DFT results

GGA-PBEsol run on Tl3BaCdTa3O14 in R-3m finished: compression modulus = 144 GPa
r2SCAN meta-GGA run on Dy2O2S (dysprosium oxysulfide) in P-3m1 finished: compression modulus = 132 GPa